PBE predicts that Co3Ni2Si10 (No. 12) (+1.2% biaxial strain parallel to (001)) has a D(E) averaged from about 0.4 eV below to about 0.4 eV above E_F of 0.233 states/eV per atom, an E_strained − E_unstrained of 2.797 meV per atom and an average in-plane normal stress (+ tensile, − compressive) of 2.948 GPa.